Simulation summary

MgZr3N4 in I4/mmm, point defect P(N) (next to 2 Mg and 4 Zr), on 1 of 20 sublattice sites
functional: BEEF-vdW
remark: doubtful: it includes the strain energy of another functional's geometry
ΔE_sub: 2.8 eV

BaIr2Sn2(010) in Fddd, 8.6 Å thin film
functional: PBEsol
near-Fermi-level density of states (DOS, window half-width ≈ 0.2 eV): 0.772 states/eV per atom

Ca4IrO6 in R-3c, point defect Cd(Ir), on 1 of 4 sublattice sites
functional: LDA
calculated largest E_g near the Fermi energy: 2.612 eV
calculated ε(lowest unoccupied) − ε(highest occupied): 0.000 eV

Zr2PtNi in Pmn2_1
functional: SevenNet-l3i5 (machine-learned potential)
V/N: 18 Å3/atom

Mg4IrPdIn2(11-20) in P-6m2, 6.9 Å thin film
functional: r2SCAN
surface energy σ: 1.0 J/m^2

NaLi2CrO4(100) in I-42m, 10.0 Å thin film
functional: HSE06
magnetic moment per atom: 0.1 μB/atom

AsSe2 in C2/m
functional: HSE06+D3
average spacing between neighboring layers: 5.062 Å

Nb4NiP in P4/mcc, neutral P-on-Ni antisite, 24-atom cell, from the pure elements
functional: r2SCAN
defect formation energy: -2.3 eV

CaAu2Al in Pnma, (100) surface, 7.5 Å film
functional: r2SCAN
work function Φ: 4.2 eV

Mn6Co5Ni(001) in Immm, 6.0 Å thin film
functional: MEAM (force field)
surface energy σ: 1.7 J/m^2

L12 FePd3 in Pm-3m, Au substituting for Pd, 1 in 24
functional: mTASK
remark: doubtful
cell spin magnetic moment: 36.52 Bohr magnetons

NiCu3 in P4/mmm
functional: r2SCAN
near-Fermi-level density of states (DOS, window half-width ≈ 0.2 eV): 0.535 states/eV per atom
mean Fermi velocity ⟨v_F⟩: 5.328 10⁵ m/s